Computed values

[r2SCAN+SOC] pyrite-type PtN₂: computed largest energy gap near the Fermi level = 1.544 eV, computed highest occupied to lowest unoccupied eigenvalue gap = 1.544 eV
[rev-vdW-DF2] Ca₂AgGa₅ (space group P2₁/m), neutral V_{Ag}, 32-atom supercell, referenced to the pure elements (remark: doubtful: it includes the strain energy of another functional's geometry): ΔEf = 0.60 eV
[DFT-HSE06] IrAu₂Zn₅ (space group I4/mmm), (100)-oriented surface, t_film = 10.0 Å (remark: doubtful: the cells may differ in a second way, such as a distortion that only some of them made, so their differences needn't come from the stated change): E_vac − EF = 4.50 eV
[MS1] BaI₄ (space group P-1), (100)-oriented surface, t_film = 17.2 Å: ionization potential (IP) = 6.14 eV
[DFT (LDA)] BaPdNiGa (space group R3m), (11-20)-oriented surface, t_film = 6.4 Å: average DOS within approximately ±0.2 eV of the Fermi level = 0.553 states/eV per atom
[DFT-PBEsol] SrMgSn (space group Pnma) (remark: doubtful: it includes the strain energy of another functional's geometry): formation energy = -0.66 eV per atom
[r2SCAN+rVV10] BeH₂ (space group I-42d), (110)-oriented surface, t_film = 11.1 Å: CBM depth below vacuum = 3.40 eV
[DFT-HSE06] BaSrAg₂P₂ (space group P-3m1), S_{P}, 1 out of 8 (remark: doubtful: it includes the strain energy of another functional's geometry): energy of substitution = -0.14 eV
[vdW-DF3-opt1] BaCd₂ (space group Imma), La_{Ba}, 1 out of 8: average DOS within approximately ±0.4 eV of the Fermi level = 0.817 states/eV per atom
[HISS+SOC] BaAlAs₂O₈ (space group P-3m1): computed band gap = 0.00 eV
[DFT-r2SCAN] Cs2SeO3 (space group P-3m1): volume per atom = 25.2 A^3/atom
[DFT-HSE06] HfCu₂Al (space group P6₃/mmc): computed band gap = 0.00 eV